First-principles data

r2SCAN run on Sr2Ni2InSn5 (Amm2) (remark: doubtful) finished: mixing energy relative to SrNiSn3 and SrNiIn3 in the I4mm structure = -10.94 meV atom⁻¹
HSEsol run on Sr2Ni2In5Sn (C2) (remark: doubtful) finished: mixing energy relative to SrNiSn3 and SrNiIn3 in the I4mm structure = -15.51 meV atom⁻¹